{"formula": "TiSi2", "sg": "Cmcm, No. 63", "case": "C interstitial paired with a Si-site vacancy, vacancy on the 4c Si site whose nearest neighbor is Si at 2.51 Å, in a hole beside the vacant site", "xc": "RPBE", "remark": "not checked against measurements", "formation energy relative to that of C on Si's site, at the 4c Si site whose nearest neighbor is Si at 2.51 Å [eV]": -0.51, "formation energy relative to the most stable C site in the extreme Ti-rich limit, where a native defect has zero formation energy [eV]": 0.60, "formation energy relative to the most stable C site in the extreme Si-rich limit, where a native defect has zero formation energy [eV]": 1.37, "formation energy relative to the most stable C site, at the midpoint of the chemical potential range [eV]": 0.60}